compound  symmetry  theory  remark  bulk over shear modulus  longitudinal sound speed [km/s]  transverse sound speed [km/s]  mean sound speed [km/s]  Debye temperature [K]  minimum lattice thermal conductivity [W/(m K)]
Sr₄Pt₃Ge  Pmm2, no. 25  DFT-r2SCAN  metallic, and in good metals electrons carry most of the heat  2.48  3.12  1.60  1.79  176  0.38